Within DD-PBE0 on HSE06 geometries, Sr on Hf's site next to W on Hf's site in monoclinic HfO2 in P21/c (charge +1, spin 1/2, about C1 symmetry, nucleus: Hf with 7 O at 2.04 to 2.27 Å, 3.89 Å from the atom with the most spin) (remark: this charge is never the stable one; the isotropic part lacks core polarization) is found to have a Hf-177 isotropic HFCC of 5.40 MHz and a ¹⁷⁷Hf dipolar HFC A$_{dip}$ (A∥ = A$_{iso}$ + 2A_dip) of 2.88 MHz.
Sc on Hf's site next to Si on Hf's site in HfZrO4 in Pc (polar orthorhombic phase, Hf and Zr in alternate (001) planes, charge 0, spin 1/2, about C1 symmetry, nucleus: Hf with 7 O at 2.10 to 2.23 Å, 3.63 Å from the atom with the most spin) was studied in HSE06 (remark: a lower, rearranged state exists; the isotropic part lacks core polarization), where its Hf-177 isotropic HFCC equals -7.42 MHz and its ¹⁷⁷Hf dipolar HFC A$_{dip}$ (A∥ = A$_{iso}$ + 2A_dip) equals 0.25 MHz.